Calculated properties

PET-OMat-S (machine-learned potential) run on Hf4Ge4SeS3 in I4mm, No. 107 finished: volume = 18 Å³/atom